* MoAl12 (space group #204), (001) slab, 11.4 Å thick: DFT-LDA density of electronic states g(E) within roughly 0.2 eV on either side of the Fermi level 0.414 states/eV per atom
* ZrGaH3 (space group Cmcm), (001) surface, 5.5 Å film: DFT (PBEsol) density of electronic states g(E) within roughly 0.2 eV on either side of the Fermi level 0.265 states/eV per atom
* InSb (indium antimonide) (space group #44): DFT (PBEsol) density of electronic states g(E) within roughly 0.2 eV on either side of the Fermi level 0.400 states/eV per atom, avg. Fermi velocity vF 12.19 10⁵ m/s
* ε-HfH2 (space group I4/mmm), (100) surface, 6.9 Å film: PBE+SOC density of electronic states g(E) within roughly 0.2 eV on either side of the Fermi level 0.337 states/eV per atom
* HfTiN2 (space group Pmmn): r²SCAN+rVV10 density of electronic states g(E) within roughly 0.2 eV on either side of the Fermi level 0.351 states/eV per atom
* Na2Au (space group #140), (101) slab, 4.4 Å thick: DFT (PBEsol) density of electronic states g(E) within roughly 0.2 eV on either side of the Fermi level 0.373 states/eV per atom
* FeCo3 (space group #47), (110) slab, 4.0 Å thick: DFT (PBE) density of electronic states g(E) within roughly 0.2 eV on either side of the Fermi level 1.011 states/eV per atom, spin polarisation near the Fermi level -63.53 %, maximum local spin moment 2.643 Bohr magnetons
* Ta2WS6 (space group #8), freestanding sheet, N = 2 layers: optB88-vdW density of electronic states g(E) within roughly 0.2 eV on either side of the Fermi level 0.545 states/eV per atom
* NiSi (nickel monosilicide), (001)-cut slab, ≈9 Å thick, Ni → Pt substitution at the outermost Ni sites: DFT-LDA density of electronic states g(E) within roughly 0.2 eV on either side of the Fermi level 0.324 states/eV per atom
* ordered Hf0.25Ti0.75, (0001)-cut slab, ≈9 Å thick, Hf → Zr substitution at the outermost Hf sites: DFT (PBEsol) density of electronic states g(E) within roughly 0.2 eV on either side of the Fermi level 1.578 states/eV per atom
* kotulskite (palladium monotelluride), (11-20) slab, 4.2 Å thick: DFT-LDA density of electronic states g(E) within roughly 0.2 eV on either side of the Fermi level 1.157 states/eV per atom
* Ta2N (ditantalum nitride) (space group #164), (10-10) slab, 10.8 Å thick: DFT (r2SCAN) density of electronic states g(E) within roughly 0.2 eV on either side of the Fermi level 0.563 states/eV per atom